First-principles data

According to r2SCAN+rVV10, a (013)-oriented surface of orthorhombic KCuSe4 (space group P212121, no. 19) has a surface energy γ of 0.3 J m-2.
According to DFT (r2SCAN), a (001)-oriented surface of orthorhombic MoCrAl2B2 (space group Amm2, no. 38) (spin-restricted) has a surface energy γ of 1.8 J m-2.
According to DFT (r2SCAN), a (116)-oriented surface of tetragonal CaZnBi2 (space group I4/mmm, no. 139) has a surface energy γ of 0.4 J m-2.
At the r2SCAN+rVV10 level, the (10-11) surface of MgZn2As2 (space group P-3m1) shows a surface energy γ of 0.6 J m-2.